r²SCAN+rVV10 gives the (11-20) surface plane of Ba2BiTaO6 (No. 148) a γ_surf of 0.75 J/m2.